Simulation summary

Compound & Space group & Functional & Enthalpy of formation [eV atom⁻¹] \\
\hline
LiAlIr4O8 & F-43m & DFT (PBE) & -0.90 \\